Simulation summary

When the fcc Ir(111) / 7 atomic planes of Ta-terminated WC-type TaN(0001) / fcc Ir(111) junction (listed from the bottom up, matched at 16:13:16 surface cells, strained by up to 1.8%, each crystal's close-packed rows turned from the last one's by 14° then 14°, the two leads twinned) is calculated with r2SCAN (remark: an idealized interface), the interlayer spacing between the TaN and the upper Ir is 2.28 Å, the shortest N–Ir interatomic distance at the upper Ir/TaN interface is 3.65 Å and the shortest Ta–Ir interatomic distance at the upper Ir/TaN interface is 2.51 Å.
When the reaction MoF6 → MoF5* + F* at a full inhibitor layer of 3-hexyne (bound by hexyne → C6H9* + ½ H2; 2.8 per nm²), less one molecule per cell, on bare TiN(100) surface (1.78 nm² cell, gas at 10 Pa) is calculated with transition-state theory on r²SCAN+rVV10 (remark: not checked against measurements; an unconfirmed saddle; its electronic state is in doubt; with estimated vibrations), the activation energy for reaction out of the adsorbed state from the Arrhenius equation at 400 °C is 0.51 eV, the log10(A / s⁻¹) for the reaction from the adsorbed state at 400 °C is 13.2, the log10 k_fwd (k_fwd in s⁻¹, adsorbed reactant) at 400 °C is 9.4, the log10 kr (reverse reaction, kr in s⁻¹) at 400 °C is -5.1 and the log10 of the fraction of impinging molecules that react at 400 °C is 0.0.